Simulation summary

[HSE06] wurtzite BeO, interstitial hafnium (Hf_i) diffusion, charge state +4: migration energy in the (0 0 1) plane = 2.02 eV
[r2SCAN+rVV10 with HSE06 band edges] CaAl2Te4 (space group P4/nbm), interstitial Al (remark: further charges may be stable): 0–0 transition energy for electron capture starting from charge state +2 = 1.70 eV, lattice reorganization energy λ (e⁻ capture, initial q = +2) = 0.46 eV, mean phonon energy of the q → q − 1 electron-capture transition with q = +2 = 21 meV, lower-bound Huang-Rhys factor for capture of an electron by the defect with charge +2 = 22.1, classical barrier for nonradiative electron capture in the +2 charge state = 0.82 eV, emission peak energy for radiative electron capture in charge state +2 = 1.24 eV
[r2SCAN] tetragonal BeP2(001) surface (space group P41212, No. 92), BeP termination above 2 P, from the bulk band edges: ionisation energy = 5.50 eV
[r2SCAN] rocksalt NbC(100) surface, NbC termination above NbC: mean of the two principal surface stresses (tension positive) = 2.7 N/m
[r2SCAN] hexagonal Sr5V3O13(10-11) surface (space group P63/m, No. 176), a half-occupied layer of O termination above a half-occupied layer of Sr, O, a half-occupied layer of O and SrVO, from the bulk band edges: electron affinity χ = 4.33 eV
[r2SCAN] tetragonal LaCo2B2(103) surface (space group I4/mmm, No. 139), Co termination above LaB2: mean of the two principal surface stresses (tension positive) = 0.9 N/m
[r2SCAN] tetragonal La2RhIn8(100) surface (space group P4/mmm, No. 123), 5 In termination above La2RhIn3 and, on the other side, La2RhIn3 termination above 5 In: surface energy averaged over both terminations = 0.89 J/m^2, mean tensile surface stress τ (in-plane average) = 1.2 N/m
[r2SCAN] SiC (space group P63mc), S migration by the vacancy mechanism, 4H, on Si's site, paired with a vacancy of Si, charge -2: migration energy in the (0 0 1) plane = 4.53 eV, highest saddle-point energy for solute jumps = 3.52 eV, upper bound to the energy barrier for migration in three dimensions = 5.55 eV
[r2SCAN] orthorhombic Si2N2O (space group Cmc21, No. 36), phosphorus on the silicon site neighboring an interstitial hydrogen atom (remark: P_Si–H_i(+2) is lower with its parts further apart): pair binding energy (energy cost of separating the pair) for (P_Si-H_i)^{2+} formed from P_Si^{+} + H_i^{+} = -1.00 eV
[r2SCAN] chalcopyrite CdSiP2, neutral vacancy on the cadmium sublattice, in the cadmium-rich limit: E_form = 3.22 eV
[r2SCAN] orthorhombic Nb5B6(021) surface (space group Cmmm, No. 65), a half-occupied layer of Nb termination above B and, on the other side, a half-occupied layer of Nb termination above Nb, Nb, Nb and Nb: surface energy averaged over both terminations = 3.80 J/m^2, mean tensile surface stress τ (in-plane average) = 2.5 N/m
[r2SCAN with HSE06 band edges] orthorhombic AgCuS (space group Pnma, No. 62), vacancy on the silver sublattice: (-/0) acceptor level above the valence band = 0.03 eV, (-/0) acceptor level below the conduction band = 1.19 eV
[r2SCAN] monoclinic Ba2Cu2O3(001) surface (space group C2/m, No. 12), O termination above Ba, from the bulk band edges (remark: The ionisation energy lies outside the usual range, so it may be wrong): electron affinity χ = -0.89 eV
[r2SCAN+rVV10] cubic ordered In0.875Ga0.125P(100) surface (space group F-43m, No. 216), a half-occupied layer of In termination above 4 P, from the bulk band edges: electron affinity χ = 3.86 eV
[r2SCAN] monoclinic BaSeO3(001) surface (space group P21/m, No. 11), O termination above Se: vertical relaxation of surface oxygen (negative towards the centre of the slab) = -0.25 Å
[HSE06] monoclinic AgSnO(PO4) (space group C2/c, No. 15), tin-on-silver antisite (remark: further charges may be stable): (0/+) donor level above the valence band = 3.14 eV, (0/+) donor level below the conduction band = 0.06 eV
[HSE06] rhombohedral Sr6Rh5O15(21-31) surface (space group R32, No. 155), Sr termination above SrO, a half-occupied layer of O, O, Rh, O (out of SrO), O, RhO (out of RhO2) and SrO, from the bulk band edges: electron affinity χ = 2.56 eV
[r2SCAN with HSE06 band edges] orthorhombic BaSi6N8 (space group Imm2, No. 44), interstitial hydrogen atom, in the growth regime where the defect forms most readily (remark: further charges may be stable): defect formation energy with EF halfway between the VBM and CBM = 0.80 eV
[r2SCAN] FeB-type YNi, neutral vacancy on the nickel sublattice, in the nickel-rich limit: E_form = 1.11 eV
[r2SCAN] quadruple perovskite LaCu3Ru4O12, neutral vacancy on the ruthenium sublattice, in the ruthenium-rich limit: E_form = 1.69 eV
[r2SCAN with HSE06 band edges] monoclinic La2SiO5 (space group C2/c, No. 15), chlorine on the oxygen site, Wyckoff position 8f (0.02, 0.09, 0.89), at the chemical potential limit most favorable to the defect (remark: further charges may be stable): energy of formation for net charge +1 with the electron chemical potential at the VBM = -3.08 eV, energy of formation for net charge -1 with the electron chemical potential at the VBM = 8.57 eV
[r2SCAN with HSE06 band edges] orthorhombic BaZrF6 (space group Cmme, No. 67), interstitial hydrogen atom: (-/+) transition level above the valence band = 6.16 eV, (-/+) transition level below the conduction band = 2.55 eV
[r2SCAN] orthorhombic La3BiO7(001) surface (space group Cmcm, No. 63), a half-occupied layer of LaBi termination above 2 O: occupied surface-state level above the bulk VBM = 0.72 eV, mean of the two principal surface stresses (tension positive) = 0.4 N/m
[HSE06] tetragonal Ag2MgSnS4 (space group I-4, No. 82), aluminum on the magnesium site (remark: further charges may be stable): (0/+) donor level above the valence band = 1.89 eV, (0/+) donor level below the conduction band = 0.04 eV